r2SCAN ΔSCF on r2SCAN+rVV10 geometries run on non-crystalline Al2O3 carrying 7.2 OH per nm² of surface, F atom (bonded to 2 Al of the surface) of reacted XeF2 (split into Xe (with no bond to the surface) and 2 × F (on Al)), coverage = 0.90/nm2 (remark: its lab check passed, but had no case like this; one small patch, and a learned potential made the glass; the surface is metastable, as it has a lower form; other products may be lower) finished: EB(F 1s) (adsorbate-free surface E_vac = 0, calibrated to one experimental line) = 690.06 eV